PBEsol run on (11-20)-oriented ordered InAs0.5Sb0.5 surface (space group P3m1), film thickness 6.7 Å finished: surface energy = 0.4 J/m²
PBEsol run on (100)-oriented NbMo2 surface (space group Fmmm), film thickness 6.3 Å finished: surface energy = 3.5 J/m²
r2SCAN run on (10-11)-oriented PdNi4 surface (space group R-3m), film thickness 4.5 Å (remark: doubtful: it includes the strain energy of another functional's geometry) finished: surface energy = 2.1 J/m²
PBEsol run on (0001)-oriented Mo2As2O surface (space group R-3m), film thickness 6.3 Å finished: surface energy = 0.9 J/m²
r2SCAN+rVV10 run on (110)-oriented HfTi2N3 surface (space group I4/mmm), film thickness 8.7 Å (remark: doubtful: it includes the strain energy of another functional's geometry) finished: surface energy = 1.9 J/m²
LDA run on rubidium bromide (RbBr) (space group Pm-3m), (110) facet, film thickness 11.2 Å finished: surface energy = 0.2 J/m²
MACE-MPA-0+D3(BJ) (machine-learned potential) run on YSc2In3N6 (space group C2/m), (100) surface, 4.9 Å film finished: surface energy = 2.5 J/m²
r2SCAN run on (110)-oriented B1 indium(II) selenide surface, film thickness 6.3 Å (remark: doubtful: it includes the strain energy of another functional's geometry) finished: surface energy = 0.3 J/m²
PBEsol run on Hg2ZnTe3 (space group Imm2), (010) surface, 6.9 Å film (remark: doubtful: it includes the strain energy of another functional's geometry) finished: surface energy = 0.2 J/m²
EAM (force field) run on (100)-oriented PdNi5 surface (space group C2/m), film thickness 12.4 Å finished: surface energy = 1.7 J/m²
r2SCAN run on HfO2 (space group Pca21), (100) surface, 10.4 Å film (remark: doubtful: it includes the strain energy of another functional's geometry) finished: surface energy = 1.6 J/m²
r2SCAN run on bismuth selenide chloride (BiSeCl) (space group Pnma), (001) facet, film thickness 11.7 Å (remark: doubtful: it includes the strain energy of another functional's geometry) finished: surface energy = 0.1 J/m²
PET-OMat-S (machine-learned potential) run on (11-20)-oriented O3-type sodium thiochromite surface, film thickness 8.8 Å finished: surface energy = 0.8 J/m²
revPBE run on (010)-oriented RhPbBi surface (space group Ima2), film thickness 6.7 Å (remark: doubtful: it includes the strain energy of another functional's geometry) finished: surface energy = 0.3 J/m²
PET-MAD-S 1.6 (machine-learned potential) run on (010)-oriented ZrTiSiGe surface (space group P2_1/m), film thickness 3.7 Å finished: surface energy = 1.7 J/m²
MACE-MPA-0 (machine-learned potential) run on (010)-oriented oP10-iron tetraboride surface, film thickness 7.9 Å finished: surface energy = 3.1 J/m²
PBE run on (10-10)-oriented Ti2CN surface (space group R-3m), film thickness 5.2 Å (remark: doubtful: it includes the strain energy of another functional's geometry) finished: surface energy = 3.6 J/m²
PBE run on (11-20)-oriented O2-lithium cobalt dioxide surface (space group P6_3mc), film thickness 7.0 Å (remark: doubtful: it includes the strain energy of another functional's geometry) finished: surface energy = 2.1 J/m²
PBE run on (110)-oriented zincblende tantalum(IV) carbide surface, film thickness 15.3 Å (remark: doubtful: it includes the strain energy of another functional's geometry) finished: surface energy = 2.3 J/m²; vs measured: TaC (phase not stated): mean surface energy = 1.29 J/m² (1373 K)
PET-OMat-S (machine-learned potential) run on (010)-oriented PtNi2Al3 surface (space group Cmmm), film thickness 18.5 Å finished: surface energy = 1.5 J/m²
vdW-DF-cx run on (100)-oriented ordered Cd0.2Zn0.8Se surface (space group I-4m2), film thickness 8.1 Å (remark: doubtful: it includes the strain energy of another functional's geometry) finished: surface energy = 0.5 J/m²
PBE run on Ag2Ga (space group P-62m), (10-10) surface, 6.8 Å film finished: surface energy = 0.7 J/m²
PBEsol run on (001)-oriented HfZr2N3 surface (space group Immm), film thickness 14.4 Å finished: surface energy = 2.8 J/m²
PBEsol run on (010)-oriented Cu2NiSn surface (space group P2_1/m), film thickness 4.3 Å finished: surface energy = 1.2 J/m²
WC run on (10-10)-oriented AuScO2 surface (space group P6_3/mmc), film thickness 5.6 Å (remark: doubtful: it includes the strain energy of another functional's geometry) finished: surface energy = 0.9 J/m²
SevenNet-0 (machine-learned potential) run on (110)-oriented Nb2W3 surface (space group C2/m), film thickness 12.8 Å finished: surface energy = 3.3 J/m²
CHGNet 0.3.0 (machine-learned potential) run on (10-10)-oriented hcp titanium surface, film thickness 20.1 Å finished: surface energy = 0.7 J/m²; vs measured: Ti (P63/mmc): mean surface energy = 1.7 J/m²
PET-OMat-S (machine-learned potential) run on bismuth oxyselenide (Bi2O2Se) (space group I4/mmm), (101) facet, film thickness 7.5 Å finished: surface energy = 0.3 J/m²
SevenNet-0 (machine-learned potential) run on (101)-oriented Cu2TlTe2 surface (space group I4/mmm), film thickness 7.8 Å finished: surface energy = 0.1 J/m²
PBE run on (010)-oriented M'-yttrium orthotantalate surface, film thickness 16.6 Å finished: surface energy = 0.6 J/m²
PBE run on Ca2Ag7 (space group Cmcm), (001) surface, 7.1 Å film finished: surface energy = 0.7 J/m²
PET-OMAD-S (machine-learned potential) run on (010)-oriented monoclinic digallium trisulfide surface, film thickness 12.6 Å finished: surface energy = 0.5 J/m²